Calculated properties

crystal  space group  system  functional  result
MoNb3  P4/mmm, No. 123  -  HSE06  electronic density of states near the Fermi level (within about 0.4 eV) 0.970 states/eV per atom
AlAg6Mg5  C2/m, No. 12  Sn_Mg (site 3 of 3), on 1 of 10 sublattice sites  r2SCAN+SOC  electronic density of states near the Fermi level (within about 0.4 eV) 0.242 states/eV per atom
Mg3La3Au2In  P31m  -  vdW-DF3-opt2  electronic density of states near the Fermi level (within about 0.4 eV) 0.778 states/eV per atom
InNiCoZr  F-43m, No. 216  -  HSE06  electronic density of states near the Fermi level (within about 0.4 eV) 0.151 states/eV per atom; spin polarisation in the vicinity of the Fermi level 79.02 %; highest spin magnetic moment among all atomic sites 1.802 μB
ZnIr4Nb5  P4/mmm, No. 123  vanadium-on-Nb substitution (site 2 of 3), on 1 of 20 sublattice sites  r2SCAN  electronic density of states near the Fermi level (within about 0.4 eV) 0.781 states/eV per atom
Pd2Ge  I4/mmm, No. 139  Bi_Ge, on 1 of 8 sublattice sites  AM05  electronic density of states near the Fermi level (within about 0.4 eV) 0.380 states/eV per atom
Pd6Ca8Sr  R-3, No. 148  -  BEEF-vdW  electronic density of states near the Fermi level (within about 0.4 eV) 0.463 states/eV per atom
Al5MoTi2  P4/mmm, No. 123  Nb_Ti (site 2 of 2), on 1 of 8 sublattice sites  HSE06  electronic density of states near the Fermi level (within about 0.4 eV) 0.396 states/eV per atom
NbTi3Zr2N6  Pmm2, No. 25  neutral Vac_N (site 2 of 6), 48-atom simulation cell  r2SCAN+D3(BJ)-ATM  electronic density of states near the Fermi level (within about 0.4 eV) 0.405 states/eV per atom
Cu3PdLa2As4  P-4m2, No. 115  neutral Pd_Cu (5-fold site), 30-atom simulation cell  r2SCAN  electronic density of states near the Fermi level (within about 0.4 eV) 0.323 states/eV per atom
Mg2CoZn3  R-3m  neutral Zn-on-Mg antisite, 24-atom cell  PBEsol  electronic density of states near the Fermi level (within about 0.4 eV) 0.464 states/eV per atom
Pt3Ta5  Cmmm, No. 65  -  HSE06  electronic density of states near the Fermi level (within about 0.4 eV) 0.562 states/eV per atom